Computed values

formula  space group  case  functional  calculated band gap [eV]
trigonal HfWTiN₃  P3̄m1, trigonal  at the lattice parameters of HfZrTiN₃  HSEsol  0.00